Simulation summary

When a Pt-for-Ga substitution (PtGa) in wurtzite gallium mononitride (No. 186) (charge +1, spin 1, about Cs symmetry, nucleus: Ga with 4 N at 1.93 to 1.99 Å, 3.24 Å from the atom with the most spin, mean of 2 alike) is calculated with DD-PBE0 on HSE06 geometries (remark: the ground state is unsure; the isotropic part lacks core polarization), the isotropic hf interaction constant a of ⁶⁹Ga is 12.6 MHz and the axial hyperfine coupling constant b of ⁶⁹Ga (with A∥ = a + 2b) is 2.06 MHz.